| Compound | Case | Theory | ΔQ in the one-dimensional configuration coordinate diagram (0/-1) [amu^½ Å] | Maximum atomic displacement between charge states 0 and -1 [Å] |
|---|---|---|---|---|
| diamond (C) | B–vacancy pair (V_C–B_C), total spin moment of 1 μB in the 0 charge state and 2 μB in the -1 charge state | DD-r2SCAN | 0.56 | 0.13 |